* gaseous ZrMe(OMe), name: methoxo(methyl)zirconium: B2GP-PLYP-D3(BJ)//ωB97X-D3(BJ) (remark: not checked against measurements; spin-contaminated) anion VDE 0.63 eV
* gaseous GeH3I, name: iodogermane: r2SCAN-D4//ωB97X-D3(BJ) (remark: not checked against measurements; probably a little low, as the bonds to iodine come out too short) anion VDE 2.14 eV
* gaseous Rh(MeCp)(CO), name: carbonyl(methylcyclopentadienyl)rhodium: ωB97M-V//ωB97X-D3(BJ) (remark: not checked against measurements; spin-contaminated; lacks the spin-orbit correction) anion VDE 1.75 eV
* gaseous C7F8, name: octafluorotoluene: B2GP-PLYP-D3(BJ)//ωB97X-D3(BJ) (remark: not checked against measurements) anion VDE 1.89 eV
* gaseous IrI(CO), name: carbonyliodoiridium: PBE0-D3(BJ)//ωB97X-D3(BJ) (remark: not checked against measurements; probably a little low, as the bonds to iodine come out too short) anion VDE 3.32 eV
* gaseous TaCl3, name: tantalum trichloride: ωB97M-V//ωB97X-D3(BJ) (remark: not checked against measurements; a ground state's spin is unsure) anion VDE 1.76 eV
* gaseous MoMeF5, name: pentafluoro(methyl)molybdenum: CCSD(T)//ωB97X-D3(BJ) (remark: not checked against measurements; a large triples correction) anion VDE 4.14 eV
* gaseous CoH2F, name: fluorodihydridocobalt: r2SCAN-D4//ωB97X-D3(BJ) (remark: not checked against measurements; a structure keeps a stray imaginary mode; not a one-electron transition, so may not be a spectrum's first strong band) anion VDE 3.02 eV
* gaseous AlCl2(dmp), name: dichloro(3-dimethylaminopropyl)aluminium: PBE0-D3(BJ)//ωB97X-D3(BJ) (remark: not checked against measurements; the ion is at best metastable) anion VDE 1.52 eV
* gaseous RuMeF3, name: trifluoro(methyl)ruthenium: ωB97M-V//ωB97X-D3(BJ) (remark: not checked against measurements) anion VDE 4.04 eV
* gaseous GeMe3(OCH2CF3), name: trimethyl(2,2,2-trifluoroethoxy)germane: r2SCAN-D4//ωB97X-D3(BJ) (remark: not checked against measurements; the ion is at best metastable) anion VDE 1.46 eV
* gaseous CrO2(NH2)2, name: diamidodioxochromium: r2SCAN-D4//ωB97X-D3(BJ) (remark: not checked against measurements; the double hybrid and the other functionals disagree) anion VDE 2.46 eV